According to r2SCAN, Ta2Nb2C3 [C2/m] has an elastic modulus c44 of 145 GPa, an elastic modulus c55 of 141 GPa, an elastic modulus c66 of 193 GPa, an elastic modulus c15 of 7.4 GPa, an elastic modulus c25 of 1.9 GPa and an elastic modulus c35 of 32.1 GPa.
According to r2SCAN, Sr2RhSn8 [P4/mmm] has an elastic modulus c11 of 93.7 GPa, an elastic modulus c12 of 39.8 GPa, an elastic modulus c13 of 36.8 GPa, an elastic modulus c33 of 92.4 GPa, an elastic modulus c44 of 30.1 GPa and an elastic modulus c66 of 37.7 GPa.